DFT results

formula & system & functional & remark & effective correlation energy U (charge 0) [eV] \\
\hline
interstitial H near the interface of SiO2 on the polar faces of 4H-SiC (model 3) & 4.9 Å into the 4H-SiC from interface 1, the Si face, (0001), of 4H-SiC against SiO2, bonded to 1 C + 1 Si at charge +1, bonded to 3 Si at charge -1 & r²SCAN & one site in one model; the same calculation in HSE06 missed its lab check & -1.04 \\